Computed values

crystal & symmetry & functional & result & experimental value \\
\hline
Sc$_2$Fe$_3$Rh & P6$_3$/mmc, No. 194 & r2SCAN & site moments (Sc) -0.58 μB; site moments (Fe) 2.73 μB; site moments (Rh) 0.59 μB & - \\
NpCoBeP$_2$ & I-4m2, No. 119 & r2SCAN & site moments (Np) 3.48 μB; site moments (Co) -0.13 μB; site moments (P) -0.04 μB & - \\
ScTi2Mo & P4/mmm & r2SCAN & site moments (Sc) 0.45 μB; site moments (Ti) 0.36 μB; site moments (Mo) -0.23 μB & - \\
EuYSi4N7 & P63mc & r2SCAN & site moments (Eu) 6.87 μB & - \\
PbCuPdF$_6$ & C2, No. 5 & r²SCAN+U & site moments (Cu) 0.80 μB & - \\
MgFeAl$_4$ & Pmma, No. 51 & r2SCAN & site moments (Fe) 1.23 μB & - \\
Fr$_2$NpCl$_6$ & Fm-3m, No. 225 & r²SCAN+U & site moments (Np) 2.87 μB & - \\
V$_4$Cr$_5$Al & P4/mmm, No. 123 & r2SCAN & site moments (Al) -0.06 μB & - \\
Fe8Al & I4/mmm & r2SCAN & site moments (Al) -0.15 μB & - \\
CeAl2 & Fd-3m & r2SCAN & site moments (Ce) 0.95 μB & ordered moment = 0.53 μB (for Ce) \\
Ag4ZrF10 & I4/m & r2SCAN & site moments (Ag) 0.34 μB & - \\
Yb2Zn(SO4)2(TeO3)2 & P-1 & r2SCAN & site moments (Yb) 0.94 μB & - \\
RhPt9Sn2 & P4/mmm & r2SCAN & site moments (Rh) 1.30 μB & - \\
Sc12Ni6Zn & Im-3 & r2SCAN & site moments (Sc) 0.07 μB; site moments (Ni) 0.05 μB & - \\
K$_2$Bi$_2$PaS$_6$ & C2/m, No. 12 & r²SCAN+rVV10 & site moments (Pa) 0.92 μB & - \\
CoFeF$_6$ & P-1, No. 2 & r²SCAN+U & site moments (Co) -3.14 μB; site moments (Fe) 4.06 μB & - \\
FeIr5Al4 & P4/mmm & r2SCAN & site moments (Fe) 3.40 μB & - \\
HfMn$_3$B$_2$ & P6/mmm, No. 191 & r2SCAN & site moments (Hf) -0.30 μB; site moments (Mn) 2.05 μB; site moments (B) -0.16 μB & - \\
U$_6$Co & I4/mcm, No. 140 & r2SCAN & site moments (Co) -0.11 μB & - \\
BaU$_2$N$_4$ & Fd-3m, No. 227 & r2SCAN & site moments (U) 0.94 μB; site moments (N) -0.08 μB & - \\
K$_2$PaPuSe$_4$ & P2/m, No. 10 & r²SCAN+rVV10 & site moments (Pa) 1.23 μB; site moments (Pu) 5.10 μB & - \\
Fr$_2$EuAgBr$_6$ & Fm-3m, No. 225 & r²SCAN+rVV10 & site moments (Ag) -0.12 μB; site moments (Eu) 6.37 μB; site moments (Br) -0.05 μB & - \\
BaScF$_6$ & R-3m, No. 166 & r2SCAN & site moments (F) 0.17 μB & - \\
BaCaSb & P4/nmm & r²SCAN+rVV10 & site moments (Ba) 0.16 μB; site moments (Ca) 0.20 μB & - \\
MnFeIr2 & P4/mmm & r2SCAN & site moments (Mn) -3.46 μB; site moments (Fe) 3.30 μB; site moments (Ir) 0.44 μB & - \\
Y$_2$MgFe$_2$ & P4/mbm, No. 127 & r2SCAN & site moments (Y) -0.27 μB; site moments (Mg) -0.09 μB; site moments (Fe) 2.63 μB & - \\
KPu$_4$Cl$_{12}$ & Im-3, No. 204 & r²SCAN+U & site moments (Pu) 4.93 μB & - \\
Y8FeIn3 & P63mc & r2SCAN & site moments (Fe) 2.48 μB & - \\
K$_2$Ce$_2$NpS$_6$ & C2/m, No. 12 & r²SCAN+rVV10 & site moments (Ce) 0.95 μB; site moments (Np) 3.00 μB & - \\
dipotassium manganate (K$_2$MnO$_4$) & Pnma, No. 62 & r²SCAN+U & site moments (Mn) 0.81 μB & - \\
CsTlNbBr6 & C2/c & r²SCAN+rVV10 & site moments (Nb) 0.69 μB & - \\
Hf$_3$Zr$_3$CoGa$_2$ & P-62m, No. 189 & r2SCAN & site moments (Hf) 0.07 μB; site moments (Zr) 0.05 μB; site moments (Co) 0.14 μB & - \\